Computed values

formula; space group; method; result
CePt2; Fd-3m; r2SCAN meta-GGA; "interband ε2 (0.5 eV) 95; interband ε2 (0.75 eV) 66; interband ε2 (1 eV) 45; interband ε2 (1.25 eV) 38; interband ε2 (1.5 eV) 37; interband ε2 (2 eV) 23"
LaPd4Zn8; I4/mmm; r2SCAN meta-GGA; "interband ε2 (3 eV) 8.8; interband ε2 (5 eV) 6.4"